Computed values

crystal, system, theory, remark, result
clean (0001) facet of Ru, "reaction Ru(PhEt)(Et-chd) → Ru(PhEt)* + Et-chd* (Ru(PhEt)(Et-chd) = (1-ethyl-1,4-cyclohexadiene)(ethylbenzene)ruthenium) at a full inhibitor layer of butanethiol (bound by BuSH → C4H9S* + ½ H2; 5.7 per nm²), less one molecule per cell,, 1.57 nm² cell, gas at 10 Pa", transition-state theory on rev-vdW-DF2//r²SCAN+rVV10, "not checked against measurements; from a constrained structure, not a true saddle; with estimated vibrations", kB T² d ln k/dT for the reaction from the adsorbed state at 250 °C 5.26 eV; log10 of the forward rate constant from the adsorbed state (s⁻¹) at 250 °C -35.6; log10 of the reaction probability at 250 °C -48.9
bare TiN(100) slab, "reaction [CH3S]* + Ru(EtCp)2 → EtCp* + [CH3S]Ru(EtCp) (Ru(EtCp)2 = bis(ethylcyclopentadienyl)ruthenium) at a full inhibitor layer of methanethiol (bound by MeSH → CH3S* + ½ H2; 6.2 per nm²), 1.78 nm² cell, gas at 10 Pa", transition-state theory on rev-vdW-DF2//r²SCAN+rVV10, "not checked against measurements; from a constrained structure, not a true saddle; its electronic state is in doubt; with estimated vibrations", kB T² d ln k/dT for the reaction from the adsorbed state at 250 °C 6.08 eV; log10 of the forward rate constant from the adsorbed state (s⁻¹) at 250 °C -45.1; log10 of the reaction probability at 250 °C -57.9
clean (110) facet of W, "reaction [C6H5N]H* + Ta(NMe2)5 → [C6H5N]Ta(NMe2)4* + HNMe2 (Ta(NMe2)5 = pentakis(dimethylamido)tantalum) at a full inhibitor layer of aniline (bound by aniline → C6H6N* + ½ H2; 2.0 per nm²), 1.48 nm² cell, gas at 10 Pa", transition-state theory on r²SCAN+rVV10, not checked against measurements; an unconfirmed saddle; with estimated vibrations, "kB T² d ln k/dT for the reaction from the adsorbed state at 250 °C 0.66 eV; log10 A (s⁻¹), reaction from the adsorbed state, 250 °C 9.6; log10 of the forward rate constant from the adsorbed state (s⁻¹) at 250 °C 3.3; log10(k_−1/s⁻¹) for the reverse step at 250 °C 8.6; log10 of the reaction probability at 250 °C -6.4"
"amorphous SiO2 with 4.1 OH per nm², carrying the product of O-H* + Mo(PhEt)2 → O-Mo(PhEt)(PhEt·H)*", "reaction Mo(PhEt)(PhEt·H)* + H2 → MoH(PhEt)* + PhEt·H2, 1.45 nm² cell, gas at 10 Pa", transition-state theory on optB88-vdW//r²SCAN+rVV10, not checked against measurements; a lower path may exist; one patch of a glass that a learned potential made; the precursor's own reaction is doubtful; the slab has a lower form; with estimated vibrations, kB T² d ln k/dT for the reaction from the adsorbed state at 250 °C 0.83 eV; log10 of the forward rate constant from the adsorbed state (s⁻¹) at 250 °C 3.3; log10(k_−1/s⁻¹) for the reverse step at 250 °C 11.3; log10 of the reaction probability at 250 °C -14.8
OH-terminated amorphous HfO2 (6.7 OH nm⁻²), "reaction O-H* + Hf(OtBu)4 → O-Hf(OtBu)3* + tBuOH (Hf(OtBu)4 = tetrakis(tert-butoxo)hafnium) at a full inhibitor layer of bis(dimethylamino)dimethylsilane (bound by SiMe2(NMe2)2 + H* → SiC4H12N* + C2H7N; 1.7 per nm²), less one molecule per cell,, 1.19 nm² cell, gas at 10 Pa", transition-state theory on ωB97M-V//r²SCAN+rVV10, not checked against measurements; crowded by its periodic images; one patch of a glass that a learned potential made; with estimated vibrations, kB T² d ln k/dT for the reaction from the adsorbed state at 250 °C 0.33 eV; log10 of the forward rate constant from the adsorbed state (s⁻¹) at 250 °C 6.3
bare Cu(111), "reaction Hf(NMe2)4 → C8H23HfN4* + H* (by C-H scission; Hf(NMe2)4 = tetrakis(dimethylamido)hafnium) at a full inhibitor layer of iodoethane (bound by EtI → C2H5* + I*; 2.7 per nm²), 1.48 nm² cell, gas at 10 Pa", transition-state theory on rev-vdW-DF2//r²SCAN+rVV10, "not checked against measurements; the inhibitors move aside, over an unknown barrier; with estimated vibrations", kB T² d ln k/dT for the reaction from the adsorbed state at 250 °C 0.90 eV; log10 of the forward rate constant from the adsorbed state (s⁻¹) at 250 °C 1.2; log10 of the reaction probability at 250 °C -12.9
amorphous Si3N4 with 4.3×10¹⁴ cm⁻² NH2 and 4.3×10¹⁴ cm⁻² NH, "reaction NH2* + CF3COOH → O2CCF3* + NH3, 1.16 nm² cell, gas at 10 Pa", transition-state theory on optB88-vdW//r²SCAN+rVV10, r2SCAN+rVV10 missed its lab check on sticking probabilities; its edge-sharing tetrahedra may be unusually reactive; one patch of a glass that a learned potential made; the slab has a lower form, kB T² d ln k/dT for the reaction from the adsorbed state at 250 °C 0.58 eV; log10 of the forward rate constant from the adsorbed state (s⁻¹) at 250 °C 6.9; log10(k_−1/s⁻¹) for the reverse step at 250 °C 2.8; log10 of the reaction probability at 250 °C -1.6
OH-terminated amorphous Al2O3 (7.2 OH nm⁻²), "reaction O-H* + MoCp2H2 → O-MoH2(C5H5)* + CpH (MoCp2H2 = bis(cyclopentadienyl)dihydridomolybdenum) at a full inhibitor layer of bis(dimethylamino)dimethylsilane (bound by SiMe2(NMe2)2 + H* → SiC4H12N* + C2H7N; 1.8 per nm²), less one molecule per cell,, 1.11 nm² cell, gas at 10 Pa", transition-state theory on HSE06-D3(BJ)//r²SCAN+rVV10, not checked against measurements; one patch of a glass that a learned potential made; the slab has a lower form; with estimated vibrations, kB T² d ln k/dT for the reaction from the adsorbed state at 250 °C 2.14 eV; log10 of the forward rate constant from the adsorbed state (s⁻¹) at 250 °C -9.1; log10(k_−1/s⁻¹) for the reverse step at 250 °C 7.8; log10 of the reaction probability at 250 °C -15.2
amorphous Ta2O5 with 4.7 OH per nm², "reaction [C2H3O2]* + MoO2Cl2 → Cl* + [C2H3O2]MoO2Cl* at a full inhibitor layer of acetic acid (bound by AcOH + OH* → C2H3O2* + H2O; 3.9 per nm²), 1.27 nm² cell, gas at 10 Pa", transition-state theory on ωB97M-V//r²SCAN+rVV10, "not checked against measurements; a lower path may exist; from a constrained structure, not a true saddle; one patch of a glass that a learned potential made; the reference layer relaxed to a lower form; the slab has a lower form; the top may be a constrained point on the way into the layer; with estimated vibrations", "kB T² d ln k/dT for the reaction from the adsorbed state at 400 °C 0.84 eV; log10 of the forward rate constant from the adsorbed state (s⁻¹) at 400 °C 7.3; log10 of the one-way (forward) rate per site in s⁻¹ at 400 °C, with no reverse reaction 3.1"
amorphous TiO2 with 4.1 OH per nm², "reaction Ru(tmm)(CO)3 → Ru(tmm)(CO)2* + CO (Ru(tmm)(CO)3 = tricarbonyl(trimethylenemethane)ruthenium) at a full inhibitor layer of bis(dimethylamino)dimethylsilane (bound by SiMe2(NMe2)2 + H* → SiC4H12N* + C2H7N; 2.0 per nm²), 1.46 nm² cell, gas at 10 Pa", transition-state theory on HSE06-D3(BJ)//r²SCAN+rVV10, not checked against measurements; one patch of a glass that a learned potential made; with estimated vibrations, kB T² d ln k/dT for the reaction from the adsorbed state at 250 °C 2.04 eV; log10 of the forward rate constant from the adsorbed state (s⁻¹) at 250 °C -6.9; log10(k_−1/s⁻¹) for the reverse step at 250 °C 9.8; Arrhenius activation energy for desorption of the gaseous product at 250 °C 0.17 eV; log10 of the first-order rate constant for desorption of the gaseous product in s⁻¹ at 250 °C 12.7; log10 of the reaction probability at 250 °C -19.1